Calculations on TiMnSn [P6$_3$/mmc] with r²SCAN yield a modulus of the manganese nuclear quadrupole coupling e²Qq/h of 24.1 MHz, a highest-frequency Mn NQR line of 7.22 MHz, an EFG V$_{zz}$ (Sn) of 10.5 ×10²¹ V/m² and a Sn quadrupolar asymmetry parameter η$_Q$ of 0.00.
Calculations on Zr$_4$Ta$_2$Ga$_3$C$_3$ [C2/c] with r²SCAN yield an enthalpy of formation of -0.80 eV atom⁻¹.
With r2SCAN+rVV10, we obtain for Na3TlAs2 [Ibam] a V/N of 28.2 A^3/atom.
With r²SCAN, we obtain for half-Heusler TiIrSb [F-43m] a second-order elastic constant C$_{11}$ of 257 GPa, a second-order elastic constant C$_{12}$ of 129 GPa and a second-order elastic constant C$_{44}$ of 76.2 GPa.
With r2SCAN+rVV10, we obtain for Rb$_4$NaCe$_3$S$_8$ [R-3m] a 4p orbital population per Rb atom (occupied states) of 6.0, a barycentre of the filled part of the Rb 4p band referenced to the Fermi energy of -11.10 eV, a 5d orbital population per Ce atom (occupied states) of 2.0, a 4f orbital population per Ce atom (occupied states) of 1.0, a barycentre of the filled part of the Ce 4f band referenced to the Fermi energy of -1.23 eV and a 3p orbital population per S atom (occupied states) of 4.8.
Calculations on Ba2In4GaAl3 [P-4m2] with r²SCAN yield an average partial charge on barium by Bader partitioning of 1.23 e, an average partial charge on indium by Bader partitioning of -0.75 e, an average partial charge on gallium by Bader partitioning of -0.33 e and an average partial charge on aluminum by Bader partitioning of 0.29 e.
With r²SCAN, we obtain for La$_2$NiGa$_8$ [P4/mmm] a real permittivity ε′ at 633 nm of -10 and an imaginary part of the relative permittivity at 633 nm of 30.
Calculations on Ba$_2$Ni$_7$F$_{18}$ [P-1] with r2SCAN+U yield a compression modulus of 84 GPa.